DFT results

compound, space group, system, functional, result
ScCr2AlO6 (scandium chromium aluminum oxide), R3, +1.6% uniaxial strain along [0001], rigid-ion Morse (force field), volume 10.0 Å³ per atom
Cu2BiAlSe4 (copper bismuth aluminum selenide), I-42m, -, mBJ, calculated band gap 0.58 eV
Rb2MoBr5I, I4mm, -, SevenNet-l3i5 (machine-learned potential), shear modulus (Hill average) 3.83 GPa; Young's modulus (Hill average) 10.09 GPa; elastic constant C11 15.60 GPa; elastic constant C12 4.91 GPa; elastic constant C13 7.25 GPa; elastic constant C33 12.15 GPa
Ni1 P3 Si2, Imm2, -1.5% uniaxial strain along [001], r²SCAN, volume 17.0 Å³ per atom